Computed values

r²SCAN predicts that CaCu4Ga (P-6m2) has a net spin moment of 0.00 μB/atom. HSE predicts that ordered Hf0.5Zr0.5F4 (P-4) has a calculated min. direct gap of 7.53 eV. r²SCAN gives ZrPbS3 (Pnma) an isotopically pure average lattice thermal conductivity at 300 K (r2SCAN, BTE) of 1.27 W m⁻¹ K⁻¹ and a four-phonon scattering fraction for heat-carrying modes at 300 K from the Boltzmann transport equation with r2SCAN of 16 %. r²SCAN+rVV10 gives CuRb3Si4 (Pmmn) an average volume per atom of 30.0 Å³ per atom. r²SCAN+rVV10 predicts that Nb3O4N2Br (Pmm2) has an E_f of -1.86 eV atom⁻¹. r²SCAN+rVV10 predicts that ordered KSn0.5Ge0.5H3 (P2_1/m) has an E_f of -0.16 eV atom⁻¹. r²SCAN predicts that RbNbO3 (R3m) has a maximum phonon frequency ω_max at the Gamma point (no NAC) of 609 cm-1, a frequency of the most intense Raman mode in the 120–400 cm⁻¹ range of 294 cm-1, a Raman efficiency of the most intense line between 120 and 400 cm⁻¹ of 1771.4 10⁻⁹ per cm and steradian, a Raman efficiency summed over all non-longitudinal modes between 120 and 400 cm⁻¹ of 3899.7 10⁻⁹ per cm and steradian and an area of the most intense Raman band in the 120–400 cm⁻¹ range as a percentage of the full-spectrum area of 29 %. r²SCAN predicts that RhAgS2 (R-3m) has a calculated min. direct gap of 1.19 eV.